DFT results

| Crystal | Space group | Functional | Cohesive energy per atom with spin-orbit coupling (SOC) [eV/atom] | measured |
|---|---|---|---|---|
| ordered Hf0.5Zr0.5S3 | No. 6 | r2SCAN+rVV10 | 5.23 | - |
| F5H9N3Ta | No. 14 | r2SCAN+rVV10 | 4.17 | - |
| yttrium tungsten nitride (YWN3) | No. 40 | DFT (r2SCAN) | 6.39 | - |
| calcium hafnium oxide (Ca4Hf4O11) | No. 6 | DFT (r2SCAN) | 6.82 | - |
| magnesium hafnate (MgHfO3) | No. 161 | DFT (r2SCAN) | 6.69 | - |
| TaCl4 | C2/m | r2SCAN+rVV10 | 4.23 | - |
| yttrium heptatantalate (YTa7O19) | No. 188 | DFT (r2SCAN) | 7.29 | - |
| tantalum mononitride (TaN) | No. 109 | DFT (r2SCAN) | 7.44 | TaN (hexagonal, P-62m): cohesive energy = 7.8 eV per atom (atomization enthalpy at 298 K, thermochemical cycle) |
| lithium calcium osmium oxide (LiCa3OsO6) | No. 167 | DFT (r2SCAN) | 5.49 | - |
| lanthanum iridium oxide (LaIr2O6) | No. 162 | DFT (r2SCAN) | 5.43 | - |
| calcium magnesium tungsten nitride (CaMg2WN4) | No. 31 | DFT (r2SCAN) | 5.17 | - |
| PtSSi | No. 29 | DFT (r2SCAN) | 5.06 | - |